Simulation summary

r2SCAN run on low-density a-InGaZnO4 (ρ = 4.75 g/cm³), O atom (bonded to 2 In and 1 Ga; 3.18 Å from the defect) at interstitial H (charge +1; as a hydroxyl; nearest metals Ga at 2.4 Å, In at 2.7 Å, Zn at 2.9 Å, In at 2.9 Å and Zn at 3.2 Å) (remark: not checked against measurements; a learned potential made the glass; without the cell's charged background, about 0.2 eV higher per unit of positive charge; with the core hole its sign may differ) finished: initial-state O 1s binding-energy shift (relative to its element's mean in the defect-free film) = -0.26 eV, initial-state O 1s binding-energy shift (relative to the same atom without the defect) = 0.05 eV
ωB97X-D3(BJ) run on transition state of the gas-phase ligand exchange SiCl(CH3)3 + SiH3N(CH3)2 → Si(CH3)3(N(CH3)2) + SiH3Cl, singlet PES finished: Si-Cl distance (forming bond) = 2.68 Å, Si-Cl Mayer bond order (forming bond) = 0.27
HISS run on beta-Si3N4, As incorporated on the Si sublattice (As_Si), net spin moment: 1 μB for charge -4, 0 μB for charge -5 (remark: it has rearranged away from the named sites; one charge is never the lowest (negative U); an unsure charge correction) finished: mass-weighted displacement ΔQ between the charge states (-4/-5) = 2.69 amu^½ Å, largest displacement of an atom between the charge states (-4/-5) = 0.23 Å
rev-vdW-DF2//PBE0-D3(BJ) run on gas-phase reaction Al(CH3)BrCl → AlBr + CH3Cl (remark: not checked against measurements) finished: reaction enthalpy at 298 K = 266.2 kJ/mol
r2SCAN+rVV10 run on anatase-type TiO2 with Zr occupying 1 of the Ti sites in 8 formula units, (001)-oriented film under 0% biaxial strain, space group P-42m, axes of the ideal anatase cell with a ≤ b (remark: not checked against measurements) finished: lattice constant a = 3.801 Å, lattice constant b = 3.801 Å, lattice constant c = 9.701 Å, volume per formula unit = 35.05 Å³
rev-vdW-DF2 run on overlayer of CH3O on Si-terminated C49-TiSi2(021) (a < c < b setting), surface cell area 1.36 nm² (remark: not checked against measurements; the surface itself rearranges; may be far too high, as forms that rebuild the surface were set aside) finished: mean formation energy per adsorbate (12.5 per nm², against CH4(g), H2O(g) and H2(g)) = 0.51 eV
r2SCAN run on a-InGaO (In:Ga = 3:1), O atom (bonded to 2 In and 1 Ga; to 3 In without the defect; 2.27 Å from the defect) at an O vacancy (charge +2; the missing O was bonded to 1 In and 2 Ga; nearest metals Ga at 2.0 Å, Ga at 2.1 Å, In at 2.2 Å, Ga at 3.2 Å and In at 3.2 Å) (remark: such values missed their lab check; a learned potential made the glass) finished: quadrupole coupling C_Q of ¹⁷O = 5.79 MHz, field-gradient asymmetry η = 0.48
r2SCAN+rVV10//rev-vdW-DF2 run on CHCHCHCHC adsorbed on Ni/Si-terminated NiSi(010) (axes b < a < c) (remark: the same calculation in rev-vdW-DF2 missed its lab check; the surface itself rearranges) finished: formation energy (against CH4(g) and H2(g)) = 5.09 eV
r2SCAN+rVV10 run on 2H-WS2, Mn incorporated on the W sublattice (Mn_W) finished: Bader charge of the Mn atom (defect charge +1) = 0.96 e, Bader charge of the Mn atom (defect charge 0) = 1.05 e, Bader charge of the Mn atom (defect charge -1) = 1.09 e, Bader charge of the Mn atom (defect charge -2) = 1.13 e
ωB97M-V//r2SCAN+rVV10 run on BCl3 adsorbed on α-cristobalite SiO2(101) with 2.4 –OSi(CH3)3 and 2.4 –OH per nm², adsorbed without dissociation, 0.61/nm² (remark: not checked against measurements; distant slab atoms move, so it may depend on the cell's size; one of several forms of this termination; at best metastable, as a reacted form is lower in r2SCAN+rVV10) finished: adsorption energy (negative if bound) = -0.67 eV
LAK on r2SCAN geometries run on In-Ga-Zn oxide (amorphous, 4:2:3 metal atomic ratio), O atom (bonded to 3 In and 1 Zn; 3.32 Å from the defect) at interstitial H (charge -1; as H on metal; nearest metals Zn at 1.6 Å, In at 2.1 Å, In at 2.9 Å, In at 3.0 Å and In at 3.1 Å) (remark: such values missed their lab check; a learned potential made the glass; usually not the lowest form at this charge) finished: quadrupole coupling C_Q of ¹⁷O = 2.15 MHz
ωB97X-D3(BJ) run on gaseous IrF2(NH2)⁺, doublet, cation of: amidodifluoroiridium finished: Ir-F distance (center to ligand) = 1.786 Å, Ir-N distance = 1.776 Å, F-Ir-F angle = 142 degrees, F-Ir-N angle = 109 degrees
r2SCAN run on a-InZnO (In:Zn = 1:2), Zn atom (bonded to 4 O; 3.77 Å from the defect) at interstitial H (charge +1; as a hydroxyl; nearest metals Zn at 2.5 Å, In at 2.5 Å, In at 2.7 Å, In at 2.7 Å and In at 2.8 Å) (remark: such values missed their lab check; a learned potential made the glass) finished: quadrupole coupling C_Q of ⁶⁷Zn = -19.7 MHz, field-gradient asymmetry η = 0.33
r2SCAN + T-matrix and Boltzmann transport run on Ge, interstitial B (B_i), [defect] = 1×10²⁰ cm⁻³, q = +1, ignoring scattering from mobile carriers (remark: this method missed its lab check on dopants that give free carriers) finished: mean phonon-defect scattering rate (0.5 THz) = 0.0050 ns⁻¹, mean phonon-defect scattering rate (1 THz) = 0.13 ns⁻¹, mean phonon-defect scattering rate (1.5 THz) = 1.8 ns⁻¹, mean phonon-defect scattering rate (2 THz) = 44 ns⁻¹, mean phonon-defect scattering rate (3 THz) = 100 ns⁻¹, mean phonon-defect scattering rate (4 THz) = 84 ns⁻¹
RPBE//r2SCAN+rVV10 run on initially bare Cu(110), after adsorbing 11.2 S per nm², removal of one surface atom as Cu(g), 0.72 nm² cell (remark: not checked against measurements; a rebuilt layer, which a real surface needn't reach; an upper bound) finished: removal energy (at the easiest site found, with any ligands taken from the surface) = 3.13 eV
r2SCAN+rVV10 run on polar orthorhombic (Pca21) ZrO2 with Ba on 3.12% of the cation sites and compensating vacancies on 1.56% of the O sites, film orientation (001), 0% biaxial strain, Zr31BaO63 simulation cell, one quasi-random structure finished: volume per cation site = 34.22 Å³, mean polar displacement of the anions from their fluorite sites = 0.290 Å, mean in-plane stress (positive if tensile) = 0.0 GPa
r2SCAN+rVV10//rev-vdW-DF2 run on the sublimation 1/2 In2(C7H10F6NO2)2(Me)4(s) → InC9F6H16NO2(g) (C7H10F6NO2 has SMILES COCCNCC([O-])(C(F)(F)F)C(F)(F)F), molecular crystal, space group P21/c, 2 formula units per primitive cell (remark: the same calculation in rev-vdW-DF2 missed its lab check on differences between like compounds) finished: static sublimation energy (no vibrations) = 151.1 kJ/mol, sublimation enthalpy at 298 K = 143.9 kJ/mol
LAK on r2SCAN geometries run on a-InGaO (In:Ga = 1:5), interstitial H (charge 0; as H on metal; nearest metals Ga at 2.2 Å, Ga at 2.9 Å, In at 3.1 Å, Ga at 3.3 Å and Ga at 3.3 Å) (remark: not checked against measurements; a learned potential made the glass; the structure isn't a minimum in HSE06; this form is never the stable one in HSE06) finished: standard deviation of the whole ESR pattern from In, Ga and H hyperfine splittings = 24.5 mT, standard deviation of the whole ESR pattern from In, Ga and H hyperfine splittings (without the nucleus that adds most) = 6.3 mT, participation ratio of the spin (as a share of a cell of about 180 atoms) = 0.015
LAK on r2SCAN geometries run on In-Ga-Zn oxide (amorphous, 3:1:2 metal atomic ratio), O atom (bonded to 2 In and 1 Zn; 3.77 Å from the defect) at interstitial H (charge -1; as H on metal; nearest metals Zn at 1.7 Å, Ga at 1.8 Å, In at 2.6 Å, Ga at 3.2 Å and Zn at 3.2 Å) (remark: such values missed their lab check; a learned potential made the glass; usually not the lowest form at this charge) finished: quadrupole coupling C_Q of ¹⁷O = 3.78 MHz
ωB97M-V//ωB97X-D3(BJ) run on gas-phase reaction of Te(OH) with a free electron to produce Te and the OH⁻ anion (remark: not checked against measurements) finished: thermochemical threshold energy at 0 K = 0.90 eV
r2SCAN+rVV10 run on clean Mo(110), reaction Mo(CO)6 → Mo(CO)5* + CO* at a full inhibitor layer of pivalic acid (bound by tBuCOOH → C5H9O* + O* + ½ H2; 2.6 per nm²), 1.54 nm² supercell finished: reacting Mo-C distance at the transition state (shorter of two) = 2.39 Å, reacting Mo-C distance at the transition state (longer of two) = 3.23 Å
ωB97M-V//ωB97X-D3(BJ) run on gaseous ZnCl2(NH3), name: amminedichlorozinc finished: Zn 4s share of the extra electron's orbital in the relaxed anion = 55 %, Cl 3p share of the extra electron's orbital in the relaxed anion = 16 %, share of the extra electron's orbital in the relaxed anion that lies outside the free atoms' occupied shells = 22 %, root-mean-square radius of the extra electron's orbital in the relaxed anion = 2.2 Å
r2SCAN run on Mo3Si (No. 223), Ti incorporated on the Mo sublattice (Ti_Mo) (remark: not checked against measurements) finished: formation energy relative to that of Ti's most stable site (extreme Mo-rich limit, where a native defect costs no energy) = 0.27 eV, formation energy relative to that of Ti's most stable site (extreme Si-rich limit, where a native defect costs no energy) = 0.00 eV, formation energy relative to that of Ti's most stable site (chemical potentials midway between their two extremes) = 0.00 eV
PBE0-D3(BJ)//ωB97X-D3(BJ) run on gas-phase dissociative electron attachment e⁻ + GaHEt2 → GaHEt⁻ + C2H5 (remark: not checked against measurements) finished: thermochemical threshold energy at 0 K = 1.87 eV